With r2SCAN with a full core hole, we obtain for an O atom (neighbours Ga at 1.90 Å (which has 4 O), Zn at 2.01 Å (4 O), In at 2.08 Å (5 O), Zn at 2.18 Å (5 O)) in amorphous phase of In-Ga-Zn-O with 5:1:6 cation stoichiometry (quenched, defect-free, sample ID 5, 1 eV broadening applied, energy calibrant: measured ZnO peak) (remark: such values missed their lab check; a learned potential made the glass) an O K-edge onset energy (σ = 0.25 Mb) of 532.07 eV, an intensity-weighted mean energy of the O K-edge absorption (528–548 eV) of 538.46 eV, a X-ray absorption peak energy Ep (O K edge, 1st of 2 peaks) of 535.2 eV and a position of the 2nd of 2 oxygen K-edge absorption peaks of 540.3 eV. Calculations on an O atom (neighbours Zn at 2.06 Å (which has 5 O), In at 2.15 Å (5 O), In at 2.24 Å (6 O), In at 2.40 Å (5 O); 3.84 Å from the defect) at an O vacancy (charge 0; the missing O was bonded to 4 In; nearest metals In at 1.8 Å, In at 2.0 Å, In at 2.8 Å, In at 2.8 Å and In at 3.7 Å) in amorphous In-Zn mixed oxide with a molar In-to-Zn ratio of 5:1 (broadening = 1 eV, energy calibrated to expt. ZnO peak) with r2SCAN with half a core hole (remark: such values missed their lab check; a learned potential made the glass; the structure isn't a minimum in HSE06; it may ionize in a larger cell; includes a lasting rearrangement of the glass) yield an O K-edge onset energy (σ = 0.25 Mb) of 531.02 eV, an intensity-weighted mean energy of the O K-edge absorption (528–548 eV) of 538.28 eV, a X-ray absorption peak energy Ep (O K edge, 1st of 3 peaks) of 532.7 eV, a position of the 2nd of 3 oxygen K-edge absorption peaks of 534.3 eV and an O K-edge absorption peak energy (3rd of 3 peaks) of 535.7 eV. Calculations on an O atom (neighbours Ga at 1.86 Å (which has 4 O), Zn at 2.06 Å (5 O), In at 2.34 Å (6 O), In at 2.48 Å (5 O)) in amorphous In-Ga-Zn oxide (In:Ga:Zn = 3:1:1) (defect-free, quenched sample 6, 1 eV broadening, energy scale calibrated to ZnO's measured peak) with r2SCAN with a full core hole (remark: such values missed their lab check; a learned potential made the glass) yield an O K-edge onset energy (σ = 0.25 Mb) of 531.75 eV, an intensity-weighted mean energy of the O K-edge absorption (528–548 eV) of 538.34 eV, a X-ray absorption peak energy Ep (O K edge, 1st of 3 peaks) of 534.3 eV, a position of the 2nd of 3 oxygen K-edge absorption peaks of 538.2 eV and an O K-edge absorption peak energy (3rd of 3 peaks) of 545.3 eV. Calculations on an O atom (neighbours Ga at 1.84 Å (which has 4 O), Ga at 1.86 Å (4 O), In at 2.16 Å (5 O)) in amorphous phase of InGaZnO4 (3 K/ps quench) (quenched, defect-free, sample ID 6, 1 eV broadening applied, energy calibrant: measured ZnO peak) with r2SCAN with half a core hole (remark: such values missed their lab check; a learned potential made the glass) yield an O K-edge onset energy (σ = 0.25 Mb) of 532.55 eV, an intensity-weighted mean energy of the O K-edge absorption (528–548 eV) of 539.12 eV, a X-ray absorption peak energy Ep (O K edge, 1st of 2 peaks) of 535.6 eV and a position of the 2nd of 2 oxygen K-edge absorption peaks of 539.2 eV. With LAK with a full core hole on r2SCAN geometries, we obtain for the mean spectrum of 8 random O atoms in amorphous In-Ga mixed oxide with a molar In-to-Ga ratio of 1:2 (quenched, defect-free, sample ID 8, 1 eV broadening applied, energy calibrant: measured ZnO peak) (remark: such values missed their lab check; a learned potential made the glass) an O K-edge onset energy (σ = 0.25 Mb) of 532.43 eV, an intensity-weighted mean energy of the O K-edge absorption (528–548 eV) of 538.74 eV, a X-ray absorption peak energy Ep (O K edge, 1st of 2 peaks) of 534.6 eV and a position of the 2nd of 2 oxygen K-edge absorption peaks of 536.8 eV. Calculations on an O atom (neighbours Ga at 1.82 Å (which has 4 O), In at 2.11 Å (5 O), In at 2.18 Å (5 O); 3.09 Å from the defect) at an O vacancy (charge 0; the missing O was bonded to 2 In and 1 Ga; nearest metals Zn at 1.5 Å, Ga at 1.8 Å, In at 2.2 Å, In at 2.4 Å and In at 3.7 Å) in amorphous phase of In-Ga-Zn-O with 1:2:1 cation stoichiometry (broadening = 1 eV, energy calibrated to expt. ZnO peak) with LAK with a full core hole on r2SCAN geometries (remark: such values missed their lab check; a learned potential made the glass) yield an O K-edge onset energy (σ = 0.25 Mb) of 531.86 eV, an intensity-weighted mean energy of the O K-edge absorption (528–548 eV) of 538.06 eV, a X-ray absorption peak energy Ep (O K edge, 1st of 2 peaks) of 533.1 eV and a position of the 2nd of 2 oxygen K-edge absorption peaks of 536.2 eV. With LAK with a full core hole on r2SCAN geometries, we obtain for an O atom (neighbours Zn at 1.99 Å (which has 4 O), In at 2.15 Å (6 O), In at 2.19 Å (5 O), Zn at 2.23 Å (5 O)) in amorphous In-Ga-Zn oxide (In:Ga:Zn = 2:1:3) (defect-free, quenched sample 5, 1 eV broadening, energy scale calibrated to ZnO's measured peak) (remark: such values missed their lab check; a learned potential made the glass) an O K-edge onset energy (σ = 0.25 Mb) of 531.50 eV, an intensity-weighted mean energy of the O K-edge absorption (528–548 eV) of 538.07 eV, a X-ray absorption peak energy Ep (O K edge, 1st of 3 peaks) of 533.2 eV, a position of the 2nd of 3 oxygen K-edge absorption peaks of 537.5 eV and an O K-edge absorption peak energy (3rd of 3 peaks) of 545.7 eV. Calculations on an O atom (neighbours Zn at 1.89 Å (which has 4 O), Zn at 1.91 Å (4 O), Zn at 1.92 Å (4 O)) in amorphous Ga-Zn mixed oxide with a molar Ga-to-Zn ratio of 1:5 (quenched, defect-free, sample ID 6, 1 eV broadening applied, energy calibrant: measured ZnO peak) with r2SCAN with half a core hole (remark: such values missed their lab check; a learned potential made the glass) yield an O K-edge onset energy (σ = 0.25 Mb) of 531.45 eV, an intensity-weighted mean energy of the O K-edge absorption (528–548 eV) of 538.68 eV, a X-ray absorption peak energy Ep (O K edge, 1st of 3 peaks) of 535.4 eV, a position of the 2nd of 3 oxygen K-edge absorption peaks of 536.8 eV and an O K-edge absorption peak energy (3rd of 3 peaks) of 544.6 eV.